DFT results

V2MoRu5 (space group Fmm2) by DFT-r2SCAN (remark: metallic, and in good metals electrons carry most of the heat) → B/G 3.23, P-wave velocity V_P 6.09 km/s, sound velocity v_T (shear mode) 2.85 km/s, average elastic wave velocity v_m 3.21 km/s, Θ_D 398 K, glass limit of κ_lat 1.1 W/(m K)
AgPS (space group Pnma, No. 62) by DFT-r2SCAN → B/G 3.17, P-wave velocity V_P 4.35 km/s, sound velocity v_T (shear mode) 2.05 km/s, average elastic wave velocity v_m 2.31 km/s, Θ_D 250 K, glass limit of κ_lat 0.62 W/(m K)
Li4YTaO6 (space group C2) by DFT-r2SCAN → electron effective mass 1.50 mₑ
ScZnSi (space group P63/mmc, No. 194) by DFT-r2SCAN → L* 77, a* coordinate in CIELAB color space 1, colour coordinate b* 3, colour coordinate C* (CIELAB) 3
Li4TiSe4 (space group I-42m, No. 121) by DFT-r2SCAN → energy above the convex hull 20 meV atom⁻¹, E_coh 3.71 eV atom⁻¹, density 3.07 g/cm3
BaSrNi3 (space group P3m1, No. 156) by r2SCAN+rVV10 → unscreened free-electron (Drude) plasma energy 2.90 eV, minimum unscreened ħω_p over polarizations 2.17 eV, lowest bulk plasmon energy 6.78 eV, plasmonic figure of merit −ε′/ε″ at 633 nm 0.22, total solar absorptance of an opaque surface 44 %, luminous transmittance of a 10 nm thick film 41 %
Mg5In3 (space group Cmmm) by DFT-r2SCAN (remark: metallic, and in good metals electrons carry most of the heat) → B/G 2.39, P-wave velocity V_P 4.08 km/s, sound velocity v_T (shear mode) 2.11 km/s, average elastic wave velocity v_m 2.37 km/s, Θ_D 249 K, glass limit of κ_lat 0.58 W/(m K)
Ni3Si2 (space group Cmcm) by DFT-r2SCAN → Fermi-level DOS projected onto Ni 3d orbitals (per eV per Ni atom) 0.32, Fermi-level DOS projected onto Si 3p orbitals (per eV per Si atom) 0.18
C10H8MnO6 (space group C2/c) by r2SCAN+rVV10 → second-order elastic constant C46 -2.8 GPa
C2H6Se2 (space group Fdd2, No. 43) by r2SCAN + spin-orbit coupling → r2SCAN E_g w/ SOC 2.31 eV
Ca2Pt5Au5 (space group Pmmm, No. 47) by DFT-r2SCAN → formation enthalpy -0.51 eV atom⁻¹
Sc5Ni4Rh (space group P4/mmm) by DFT-r2SCAN → unscreened free-electron (Drude) plasma energy 5.50 eV, minimum unscreened ħω_p over polarizations 5.38 eV, lowest bulk plasmon energy 13.00 eV, plasmonic figure of merit −ε′/ε″ at 633 nm 0.29, total solar absorptance of an opaque surface 41 %, luminous transmittance of a 10 nm thick film 50 %